When orthorhombic Hf$_{4}$ZrCN$_{4}$ (#44) (-0.8% (001) biaxial strain) is calculated with r2SCAN, the lattice constant a is 3.196 Å, the lattice constant b is 4.513 Å, the lattice constant c is 16.18 Å, the density is 12.43 g/cm³, the mean distance to the nearest neighbour is 2.245 Å and the shortest distance from C to its first shell of neighbours is 2.233 Å.
We ran r2SCAN on monoclinic ordered W$_{0.5}$Mo$_{0.5}$Si$_{2}$ (#3) (uniaxially strained by +1.5% along [100]) (remark: doubtful: so small a gap may close between the k-points) and found that its calculated band gap is 0.04 eV.